When gaseous MoCp(CO)2 (name: dicarbonyl(cyclopentadienyl)molybdenum) is calculated with binary-encounter-Bethe (BEB) theory on G0W0 levels//ωB97X-D3(BJ) (remark: not checked against measurements), the total electron ionization cross section at 8 eV is 0.346 Å², the total electron ionization cross section at 10 eV is 1.48 Å², the total electron ionization cross section at 12 eV is 2.98 Å², the total electron ionization cross section at 15 eV is 5.35 Å², the total electron ionization cross section at 20 eV is 10.4 Å² and the total electron ionization cross section at 30 eV is 17.6 Å².
When gaseous PhNHMe (name: N-methylaniline) is calculated with binary-encounter-Bethe (BEB) theory on G0W0 levels//ωB97X-D3(BJ) (remark: not checked against measurements), the total electron ionization cross section at 8 eV is 0.0732 Å², the total electron ionization cross section at 10 eV is 0.695 Å², the total electron ionization cross section at 12 eV is 1.61 Å², the total electron ionization cross section at 15 eV is 3.64 Å², the total electron ionization cross section at 20 eV is 7.83 Å² and the total electron ionization cross section at 30 eV is 14.0 Å².